According to r2SCAN+rVV10, the reaction NH3 → NH2* + H* on bare Mo(110) surface (1.12 nm² surface unit cell) has a partial charge of the reacting Mo atom at the transition state from Bader analysis of 0.09 e, a partial charge of the reacting N atom at the transition state from Bader analysis of -1.20 e and a partial charge of the reacting H atom at the transition state from Bader analysis of 0.05 e.